Simulation summary

We ran HSE06 (partly with r2SCAN force constants) + T-matrix and Boltzmann transport on the point defect Ge$_\text{Si}$ in silicon (uncharged defects, concentration 1×10^20 cm^-3) (remark: the same calculation in r2SCAN missed its lab check) and found that its κ$_{L}$ reduction at 300 K is 38 % and its additional thermal resistivity at 300 K is 3.6 m K/kW.
When the point defect Gd$_\text{Si}$ in 3C-silicon carbide (charge state -1, free-carrier scattering neglected, defect concentration 1 × 10²⁰ cm⁻³) is calculated with r2SCAN + T-matrix and Boltzmann transport (remark: this method missed its lab check on dopants that give free carriers; the defect's scattering is probably a little low), the κ$_{L}$ reduction at 300 K is 66 % and the additional thermal resistivity at 300 K is 3.9 m K/kW.
We ran HSE06 (partly with r2SCAN force constants) + T-matrix and Boltzmann transport on the point defect Sn$_\text{As}$ in gallium arsenide (charge state -1, free-carrier scattering neglected, defect concentration 1 × 10²⁰ cm⁻³) (remark: the same calculation in r2SCAN missed its lab check on dopants that give free carriers; the defect's scattering is probably a little low) and found that its κ$_{L}$ reduction at 300 K is 27 % and its additional thermal resistivity at 300 K is 8.1 m K/kW.
When the point defect Ge$_\text{Al}$ in α-aluminum oxide (No. 167) (charge state -3, off-center Ge, free-carrier scattering neglected, defect concentration 1×10²⁰ cm⁻³, directionally averaged) is calculated with PBEsol (partly with r2SCAN force constants) + T-matrix and Boltzmann transport (remark: the same calculation in r2SCAN missed its lab check on dopants that give free carriers; the defect's scattering is probably a little low; may not be converged in the phonon mesh), the κ$_{L}$ reduction at 300 K is 43 % and the additional thermal resistivity at 300 K is 21 m K/kW.